| crystal | space group | system | theory | remark | surface formation energy [J m-2] |
|---|---|---|---|---|---|
| Au6Ag2In | C2/m | (0 1 0) face, 6.3 Å film | DFT-PBEsol | - | 1.1 |
| VNbO4 | Pbcn | (010) surface, 11.5 Å film | WC | doubtful: it includes the strain energy of another functional's geometry | 1.6 |
| CaIrCoSi2 | I-4m2 | (1 0 0) face, 5.9 Å film | DFT-HSE06 | doubtful: it includes the strain energy of another functional's geometry | 2.0 |
| Fe3CoNi | P4mm | (1 1 0) face, 6.9 Å film | SevenNet-0 (machine-learned potential) | - | 2.0 |
| Y2IrIn | P4/mmm | (1 1 0) face, 12.1 Å film | DFT-HSE06 | doubtful: it includes the strain energy of another functional's geometry | 1.0 |
| CoCu2Al4 | R-3m | (11-20) surface, 5.5 Å film | DFT-r2SCAN | - | 1.4 |
| Ti2V2CN3 | R-3m | (11-20) face, 5.9 Å film | DFT (LDA) | doubtful: it includes the strain energy of another functional's geometry | 3.0 |
| InAl3P3As | Cm | (0 1 0) face, 6.0 Å film | DFT-PBEsol | - | 0.9 |
| SrCrNiP2 | I-4m2 | (1 0 0) face, 15.2 Å film | DFT-r2SCAN | doubtful | 0.9 |
| Ag2Zn2TeO6 | C2/m | (0 1 0) face, 13.8 Å film | DFT-r2SCAN | - | 0.7 |
| PtIn5 | I4/mcm | (110) surface, 3.5 Å film | DFT-PBEsol | - | 0.7 |
| BaSe3 | Cmcm | (001) surface, 14.6 Å film | vdW-DF3-opt1 | doubtful: it includes the strain energy of another functional's geometry | 0.3 |